## ScY2AlN4 [P2/m]
PBEsol results
average of the 6 shortest interatomic distances from the Y site: 2.362 angstrom

## Cd₃S₂Se [R3m, no. 160]
r2SCAN results
lowest zone-center optical phonon frequency (negative if imaginary): 33.77 cm-1